DFT results

- CH3OH/Ni2Al3(10-11) (Al-terminated): r2SCAN+rVV10//rev-vdW-DF2 (remark: the same calculation in rev-vdW-DF2 missed its lab check on binding energies) harmonic free energy of adsorption at 10 Pa (200 °C) 0.15 eV, harmonic free energy of adsorption at 10 Pa (300 °C) 0.38 eV, harmonic free energy of adsorption at 10 Pa (400 °C) 0.61 eV
- RuAl(110) slab with Al/Ru termination carrying adsorbed Al(CH3CH(CH2)CH3)Cl2: RPBE//rev-vdW-DF2 (remark: the same calculation in rev-vdW-DF2 missed its lab check on binding energies) harmonic free energy of adsorption at 10 Pa (200 °C) 0.44 eV, harmonic free energy of adsorption at 10 Pa (300 °C) 0.73 eV, harmonic free energy of adsorption at 10 Pa (400 °C) 1.03 eV
- Cu(hfac)(cod) adsorbed on Al/Cu-terminated η2-CuAl(001) (axes b < c < a), cod: 1,5-cyclooctadiene, hfac: hexafluoroacetylacetonate: RPBE//rev-vdW-DF2 (remark: the same calculation in rev-vdW-DF2 missed its lab check on binding energies; an adsorbed state has a lower form, perhaps behind a barrier; some starts fell apart, so it may be short-lived) harmonic free energy of adsorption at 10 Pa (200 °C) 0.42 eV, harmonic free energy of adsorption at 10 Pa (300 °C) 0.74 eV, harmonic free energy of adsorption at 10 Pa (400 °C) 1.06 eV
- Al(CH3O)(CH3)2 adsorbed on Al-terminated D023-ZrAl3(110): rev-vdW-DF2 (remark: this method missed its lab check on binding energies; some starts fell apart, so it may be short-lived) harmonic free energy of adsorption at 10 Pa (200 °C) -0.48 eV, harmonic free energy of adsorption at 10 Pa (300 °C) -0.19 eV, harmonic free energy of adsorption at 10 Pa (400 °C) 0.10 eV